Computed values

When SnAlPd (space group F4̄3m, no. 216) is calculated with HSE06 (remark: doubtful: it includes the strain energy of another functional's geometry), the enthalpy of mixing ΔH_mix from the Fm3̄m end members PdAl₂ and PdSn₂ is -8.692 meV/atom.
We ran SCAN+rVV10 on Pd2Al3Sn (space group Pn-3m) (remark: doubtful: it includes the strain energy of another functional's geometry) and found that its enthalpy of mixing ΔH_mix from the Fm3̄m end members PdAl₂ and PdSn₂ is 10.03 meV/atom.